Calculated properties

When C2/m AlNbO4(110) on Fd-3m La2Hf2O7(110) is calculated with r2SCAN+rVV10 with HSE06 band edges, the Ev(AlNbO₄) - Ev(La₂Hf₂O₇) is -0.561 eV and the Ec(AlNbO₄) - Ec(La₂Hf₂O₇) is -1.35 eV.
We ran r2SCAN+rVV10 with HSE06 band edges on MgGeN₂(100) [Pna2₁] on a ScAlN₂(010) [Pmc2₁] [wurtzite (10-10)] substrate and found that its Ev(MgGeN₂) - Ev(ScAlN₂) is 0.113 eV and its Ec(MgGeN₂) - Ec(ScAlN₂) is 0.0686 eV.
When tetragonal Cd8 F11 In2 Te5 Tl3 (P4̄m2) is calculated with r2SCAN+rVV10, the magnetic moment per atom is 0.00 Bohr magnetons per atom.
When hexagonal Cu1 Ge1 S7 Y3 (P6₃) is calculated with r2SCAN, the formation enthalpy is -1.68 eV/atom.